Calculated properties

1. Mg5AlZn2 in Amm2, #38: DFT-PBEsol density of states within about 0.4 eV of the Fermi level 0.366 states/eV per atom
2. aluminum sulfide(0001) surface in R-3c, #167, 8.2 Å slab: optB86b-vdW ionization energy 7.16 eV
3. zinc-blende GaBi in F-43m, (110) surface, 6.7 Å film: DFT-PBE density of states within about 0.2 eV of the Fermi level 0.160 states/eV per atom
4. zirconium germanate(010) surface in Cmmm, #65, 16.9 Å slab: DFT-PBE electron affinity 6.15 eV
5. w-boron nitride(10-10) surface in P63mc, #186, 8.8 Å slab: DFT (r2SCAN) ionization energy 6.54 eV
6. MgCuClBr3 in Cm, #8, isolated sheet, 1 layer thick: r2SCAN+rVV10 largest spin moment on one atom 0.500 μB
7. Ge2Si in Pmn21, #31: DFT (LDA) lattice constant a 3.928 Å, lattice constant b 11.79 Å, lattice constant c 5.537 Å, density 4.490 g/cm³, mean distance to the nearest neighbour 2.392 Å, shortest distance between two atoms other than H 2.382 Å
8. FeGa3 in P42/mnm, (100) surface, 15.4 Å film: DFT-PBEsol (remark: doubtful) surface energy 2.05 J/m²
9. Zn6SSe5 in Cm, #8: DFT-PBE volume 23.0 Å³ per atom
10. ferroelectric LiNbO3 in R3c: vdW-DF2 (remark: doubtful: it includes the strain energy of another functional's geometry) formation energy -2.89 eV per atom; vs expt.: formation enthalpy -1338 kJ/mol
11. hafnium germanate in I41/a, #88: DFT-PBEsol formation energy -2.67 eV per atom
12. D022-ordered CrNi3(100) surface, 6.9 Å slab: DFT-PBEsol (remark: not the ground state) work function 4.79 eV
13. Y2Sc2AlInN6 in C2, #5: PBE0 calculated band gap 2.92 eV
14. Ta2GeSi3 in C2, #5: DFT (r2SCAN) volume 15.0 Å³ per atom
15. YSc in P-6m2, #187: DFT-PBE density of states within about 0.2 eV of the Fermi level 1.894 states/eV per atom, mean Fermi velocity 2.619 10⁵ m/s
16. IrNi3 in R-3m: DFT-PBE density of states within about 0.2 eV of the Fermi level 1.744 states/eV per atom, mean Fermi velocity 2.360 10⁵ m/s, spin polarisation near the Fermi level -42.85 %, largest spin moment on one atom 0.718 μB